{"compound": "Ru(acac)2(CO)2* → Ru(acac)2(CO)* + CO* step on ruthenium (0001) bearing 7.5 adsorbed O atoms per nm²", "system": "1.59 nm² cell, acac: acetylacetonate", "method": "rev-vdW-DF2", "ruthenium-carbon distance in the activated complex (bond being broken) [Å]": 2.74, "imaginary frequency of the transition state (magnitude, rigid slab) [cm⁻¹]": 105, "q_Bader(ads) at the TS [e]": -0.66, "ZPE(TS) − ZPE(reactant state) [eV]": -0.01}